First-principles data

A carbon atom occupying an oxygen lattice site in thortveitite-type dimagnesium diphosphate (Wyck. 2c, x/a = 0, y/b = 0, z/c = 0.5) was studied in HSE06, where its (−/2−) CTL above the VBM equals 4.33 eV and its (−/2−) CTL below the CBM equals 3.17 eV.
A carbon atom occupying an oxygen lattice site in calcite-type scandium orthoborate (R3̄c) was studied in HSE06, where its (4+/3+) CTL above the VBM equals 1.45 eV, its (4+/3+) CTL below the CBM equals 4.85 eV, its (3+/2+) CTL above the VBM equals 1.96 eV, its (3+/2+) CTL below the CBM equals 4.34 eV, its (2+/+) CTL above the VBM equals 3.17 eV and its (2+/+) CTL below the CBM equals 3.13 eV.
Within HSE06, a titanium atom occupying a vanadium lattice site in V₂O₃(SeO₄)₂ (C2/c) is found to have a (3+/2+) CTL above the VBM of 0.02 eV, a (3+/2+) CTL below the CBM of 3.71 eV, a (2+/+) CTL above the VBM of 1.86 eV, a (2+/+) CTL below the CBM of 1.88 eV, a (+/−) CTL above the VBM of 2.03 eV and a (+/−) CTL below the CBM of 1.70 eV.
Within HSE06, a phosphorus vacancy defect in CdSiAsP (I2₁2₁2₁) (remark: further charges may be stable) is found to have a (−/2−) CTL above the VBM of 1.63 eV and a (−/2−) CTL below the CBM of 0.22 eV.
Within PBE0, a defect pair of an aluminum atom occupying a scandium lattice site and a scandium vacancy defect in cubic scandium(III) oxide (Ia3̄) (remark: the host may rearrange around Al_Sc–v_Sc(+1)) is found to have a (+/0) CTL above the VBM of 1.41 eV.
A fluorine atom occupying a sulfur lattice site in Ag₂Al₂TeS₃ (C2) (Wyck. 4c, x/a = 0.25, y/b = 0.29, z/c = 0.7) was studied in HSE06, where its (+/−) CTL above the VBM equals 2.04 eV and its (+/−) CTL below the CBM equals 0.55 eV.
Antisite sulfur on the mercury sublattice in mercury beryllium sulfide (HgBeS₂) (Pna2₁) was studied in HSE06 (remark: further charges may be stable), where its (2+/+) CTL above the VBM equals 0.12 eV, its (2+/+) CTL below the CBM equals 2.45 eV, its (+/0) CTL above the VBM equals 0.65 eV, its (+/0) CTL below the CBM equals 1.93 eV, its (0/2−) CTL above the VBM equals 1.71 eV and its (0/2−) CTL below the CBM equals 0.86 eV.
Within HSE06, a copper vacancy defect in CuIn₃P₂Te₂ (P4̄m2) is found to have a (0/−) CTL above the VBM of 0.04 eV and a (0/−) CTL below the CBM of 0.76 eV.